Calculations on Mg2NiAg (Fm-3m) with DFT-r2SCAN yield a near-Fermi-level density of states (DOS, window half-width ≈ 0.2 eV) of 0.422 states/eV per atom and a mean Fermi velocity ⟨vF⟩ of 8.135 10⁵ m/s.
Calculations on the (110) surface of ScPdAuZn (F-43m) (13.5 Å film) with DFT-HSE06 yield a near-Fermi-level density of states (DOS, window half-width ≈ 0.2 eV) of 0.413 states/eV per atom.